Calculated properties

unsupported 6-cation-layer (111) slab cleaved from ferroelectric o-ZrO$_{2}$ (Pca21), polarization along c, 1 OH⁻ added on the face P points toward and 1 H⁺ on the face it points away from, 2 Y replacing Zr with 1 O vacancy per 46 Å² cell, dopants in the middle of the film
functional: PBEsol on r²SCAN+rVV10 geometries
remark: not checked against measurements
energy to dissolve bixbyite Y$_{2}$O$_{3}$ in the host and precipitate monoclinic ZrO$_{2}$: 0.190 eV per Y